Calculated properties

compound; symmetry; case; functional; remark; result
La₂O₃ glass; -; one He atom, static geometry at the minimum-energy site of one simulation cell, centre 2.8 Å from the closest atom of the guest-free glass, closest contact He···La = 2.82 Å; r2SCAN+rVV10; a learned potential made the glass; "net Bader charge of the helium atom -0.03 e; maximum displacement magnitude among the glass matrix atoms 0.03 Å; glass-network distortion energy ΔE_dist 0.00 eV"
Ta₃N₅ glass; -; one He atom, static geometry at the minimum-energy site of one simulation cell, centre 2.82 Å from the closest atom of the guest-free glass, closest contact He···N = 2.84 Å; r2SCAN+rVV10; a learned potential made the glass; "net Bader charge of the helium atom -0.02 e; maximum displacement magnitude among the glass matrix atoms 0.02 Å; glass-network distortion energy ΔE_dist 0.00 eV"
Ta; Im-3m; He trapped at a vacancy, He coordinated by 14 Ta; r2SCAN; -; "He Bader charge -0.13 e; He Bader volume 5.9 Å^3"